Computed values

ordered WSe1.75Te0.25 [P3m1], -1.5% biaxial strain in the (0001) plane / PBE+D3(BJ) / calculated band gap Eg 0.7 eV
Ag3Cd [P63/mmc], +1.5% uniaxial strain along [0001] / PBE / D(E) averaged from about 0.2 eV below to about 0.2 eV above EF 0.232 states/eV per atom / strain energy per atom 2.045 meV atom⁻¹ / σ_uniaxial (tensile > 0) 2.322 GPa
tetragonal ZrOS [P4/nmm] / PET-OMAD-S (machine-learned potential) (remark: without LO-TO splitting) / ω_max(Γ) 567 cm⁻¹
Na2SrPbS4 [I-42m], on the lattice of Na2SrGeS4 / PBEsol+D3(BJ) / calculated band gap Eg 1.7 eV
InAlAsN [Pmm2], +1.5% biaxial strain in the (001) plane, other dimensions held / PET-OMAD-S (machine-learned potential) (remark: doubtful: it relaxed to a cell whose proportions differ from the given one's by over 8%) / strain energy per atom 5.103 meV atom⁻¹ / mean biaxial stress (tension positive) 2.901 GPa
Li3Cl2Br [P-6m2] / revPBE+D3(BJ) / electron effective mass 0.47 m_0
ordered TiSi0.5Ge0.5 [Pmmm], -3% uniaxial strain along [001] / MACE-MPA-0 (machine-learned potential) / strain energy per atom 3.091 meV atom⁻¹ / σ_uniaxial (tensile > 0) -1.973 GPa
AlBSb2 [Pmma] / rev-vdW-DF2 / a-axis lattice constant 7.166 Å / b-axis lattice constant 4.023 Å / c-axis length 7.270 Å / density 4.458 g/cm³ / average nearest-neighbor distance ⟨dNN⟩ 2.273 Å
CoNi2Cu [P2/m], -3.6% biaxial strain in the (010) plane, other dimensions held / PBEsol (remark: doubtful) / mean biaxial stress (tension positive) -22.80 GPa
ordered Ge1.5Si1.5N4 [C2], +2.4% uniaxial strain along [001] / LDA / atomic volume 10 A^3/atom
R8 Ge [R-3] / rSCAN / D(E) averaged from about 0.2 eV below to about 0.2 eV above EF 0.089 states/eV per atom
Lu2GaP3 [P-6m2] / LDA (remark: doubtful) / D(E) averaged from about 0.2 eV below to about 0.2 eV above EF 0.251 states/eV per atom
MgCo2O4 [Fd-3m], started as I41/amd / PBE / K0 192 GPa
TiNb3Co8 [P-4m2] / PW91 / D(E) averaged from about 0.4 eV below to about 0.4 eV above EF 1.465 states/eV per atom
MgSnV2O8 [Amm2] / PET-OMat-S (machine-learned potential) (remark: without LO-TO splitting) / ω_max(Γ) 826 cm⁻¹
La2Se2HI [Pmm2], +2% biaxial strain in the (100) plane / PET-OMat-S (machine-learned potential) / atomic volume 30 A^3/atom